First-principles data

homogeneous gas-phase protolytic reaction between Ga(CH3)3 and CH3SH producing Ga(CH3S)(CH3)2 and CH4 | transition-state theory with Eckart tunneling on r²SCAN-D4//ωB97X-D3(BJ) (remark: the same calculation in ωB97M-V missed its lab check on rates) | log₁₀ of the rate coefficient in cm³ molecule⁻¹ s⁻¹ at 100 °C in the high-pressure limit -16.9 | log₁₀ of the rate coefficient in cm³ molecule⁻¹ s⁻¹ at 200 °C in the high-pressure limit -16.4 | log₁₀ of the rate coefficient in cm³ molecule⁻¹ s⁻¹ at 300 °C in the high-pressure limit -15.9 | log₁₀ of the rate coefficient in cm³ molecule⁻¹ s⁻¹ at 400 °C in the high-pressure limit -15.6
reaction Ru(EtCp)(dmpd)* → Ru(CH3C(CH)CHC(CH2)CH3)(EtCp)* + H* on Ru(10-15) precovered with 5.9 NH per nm², 1.69 nm² cell, dmpd: 2,4-dimethylpentadienyl | r²SCAN+rVV10//rev-vdW-DF2 (remark: the same calculation in rev-vdW-DF2 missed its lab check on clean surfaces' barriers; the layer rearranges into a higher form than its reference, and a lower one may exist; the search may have missed a lower arrangement of the layer) | transition-state energy relative to the adsorbed reactant 0.20 eV | Ea,app (from the gas-phase reactant) -2.18 eV | ΔΔE_TS (covered − clean, each vs. gas phase) 2.16 eV
Ge(111), each top Ge atom capped by one Cl, after adsorption of 6.4 Cl nm⁻², reaction HCl(g) → Cl(surface) + 1/2 H2(g), 1.25 nm² cell | RPBE//r²SCAN+rVV10 (remark: r2SCAN+rVV10 missed its lab check on metals; a rebuilt layer, which a real surface needn't reach) | average ΔE of reaction over the coverage range from zero to the present coverage -0.02 eV
Be-doped rock-salt MgO (8 Be replacing Mg in 16 formula units), lowest arrangement found, stress-free, space group I41/a | r²SCAN+rVV10 (remark: not checked against measurements; the rock-salt cell is probably only metastable; the rock-salt cell is far from its ideal form) | calculated band-gap energy 5.54 eV
Al(CH3)2F* → Al(CH3)F* + CH3* on aluminum-terminated D0₂₃-phase ZrAl3(110) | harmonic transition-state theory on rev-vdW-DF2 (remark: this method missed its lab check on barriers) | log10 k_fwd (s⁻¹) at 200 °C 12.7 | log10 k_fwd (s⁻¹) at 300 °C 12.7 | log10 k_fwd (s⁻¹) at 400 °C 12.7 | log10 of the reverse reaction rate per site in s⁻¹ at unit coverages and 300 °C 11.1 | log10 of the fraction of gas-phase collisions with the surface that lead to reaction at 300 °C 0.0
beta-Si3N4 (space group P63/m, no. 176), carbon–titanium defect pair (C_Si–Ti_Si), net spin 1 μB at charge -1 and 0 μB at charge -2, in a metastable form at charge -2 | DD-r²SCAN (remark: it has rearranged away from the named sites) | E(2-/1-) - E_VBM 5.12 eV | E_CBM - E(2-/1-) 1.83 eV
S3 Se1 Zn4 (space group P-43m, no. 215), boron-for-selenium substitution (B_Se), an ordered alloy | DD-RSH-CAM | distance between B and its nearest neighbor S in the +5 charge state 1.82 angstrom | displacement of B from the lattice site in charge state +5 2.81 angstrom | distance between B and its nearest neighbor S in the +3 charge state 1.85 angstrom | displacement of B from the lattice site in charge state +3 2.31 angstrom | distance between B and its nearest neighbor S in the +1 charge state 1.87 angstrom | displacement of B from the lattice site in charge state +1 1.30 angstrom
one H atom on free-standing monolayer h-BN with a six-atom hole (one ring) whose 6 rim atoms each carry one H, where it lands | HSE06-D3(BJ) on r²SCAN+rVV10 geometries | net spin moment 1 Bohr magnetons | calculated Γ-point energy gap Eg in a supercell with 72 sheet atoms 1.84 eV
hydroxyl-covered anatase TiO2(001) with a terminal OH density of 4.7 × 10¹⁴ cm⁻², Ga atom (bonded to 3 C, and to O of the surface) of intact adsorbed GaMe3, coverage 0.78 per nm² | r²SCAN ΔSCF on r²SCAN+rVV10 geometries (remark: not checked against measurements; the real surface's full reconstruction is left out) | XPS shift ΔEB of Ga 2p3/2 relative to Ga with 3 C neighbours in trimethylgallium vapour -1.63 eV | initial-state Ga 2p3/2 chemical shift relative to Ga bonded to 3 C in gaseous trimethylgallium (GaMe3) -0.41 eV | final-state (screening) contribution to the Ga 2p3/2 core-level shift relative to Ga bonded to 3 C in gaseous GaMe3 -1.22 eV
α-Al2O3 (space group R-3c), Mo on Al's site, net spin 1 μB at charge +2 and 2 μB at charge +1 | DFT-HSE06 | offset ΔQ of the potential energy curve minima for charge states +2 and +1 1.16 amu^½ Å | largest atom displacement on changing charge state, +2/+1 0.13 angstrom
product-side complex in the gas-phase protolytic ligand exchange TaH(CH3O)4 + H2 → TaH2(CH3O)3 + CH3OH, singlet | ωB97X-D3(BJ) | scissile Ta–O bond distance 2.38 angstrom | Ta-O Mayer bond order (bond broken by the reaction) 0.27 | length of the H-H bond cleaved in the reaction 2.06 angstrom | MBO(H–H), bond broken by the reaction 0.00 | Ta–H separation for the bond created by the reaction 1.82 angstrom | Mayer bond order (MBO) of the Ta–H bond created during the reaction 0.96
zinc-blende CdTe (space group F-43m), Na on Cd's site next to a vacancy of Cd, charge -1 | DFT-r2SCAN | Bader charge on a single Te atom at 2.5 Å from the defect centre -0.39 e | mean QTAIM charge q(Te) of 4 atoms 3.4 Å from the centre of the defect -0.67 e | mean QTAIM charge q(Cd) of 2 atoms 3.9 Å from the centre of the defect 0.56 e | Bader charge on a single Te atom at 4.2 Å from the defect centre -0.29 e | Bader charge on a single Te atom at 4.5 Å from the defect centre -0.65 e | Bader charge on a single Te atom at 4.7 Å from the defect centre -0.56 e
a free-standing (110) film of 6 cation layers cut from rutile (P42/mnm) TiO2, 2×1 cell, bare, doped with 2 In for Ti and 1 O vacancy per 38 Å² cell, dopants in the second cation layer | one-shot HSE06 on r²SCAN+rVV10 orbitals and geometries (remark: not checked against measurements; one-shot gaps come out too wide in this compound; the k-mesh can miss a band edge) | depth of the conduction band minimum below the vacuum level of the face near the dopants 4.01 eV | EEA at the face opposite the dopant side 4.36 eV | calculated band-gap energy (counting any surface states) 3.92 eV
monolayer MoS2 capped with amorphous Al2O3, O atom (bonded to 3 Al at 1.81 to 1.92 Å; 2.6 Å from the defect's centre; 3.2 Å into the amorphous Al2O3 from the interface) at an O dangling bond (backed by two Al) with F in place of the O (charge 0; 2.0 Å into the amorphous Al2O3 from the interface) in a stack | HSE06 on HSE06+D3(BJ) geometries (remark: one small model of the interface) | ground-state intrinsic atomic orbital charge q_IAO of O -0.91 e
HF + SiF3(CF3) → CHF3 + SiF4 (in water), undissociated molecules at 1 mol/L in pure water, no explicit solvent | r²SCAN-D4/SMD//B3LYP-D4 (remark: checked against only a few measurements; the continuum hydrates HF too weakly) | reaction Gibbs energy ΔrG at 25 °C -184.0 kJ mol⁻¹
interstitial O near the a-HfO2/a-SiO2 interface, 3.4 Å into the amorphous HfO2 from interface 2, bonded to 2 O at charge +2, bonded to 4 Hf at charge -2 | DFT-HSE06 (remark: one site in one model; a metastable level; this method missed its lab check; includes rebonding) | vertical charge transition level above the VBM of amorphous HfO2 (charge -1 → 0) -0.02 eV | relaxation energy after the vertical transition from charge -1 to 0 2.70 eV | total mass-weighted displacement, 0/-1 5.1 amu^½ Å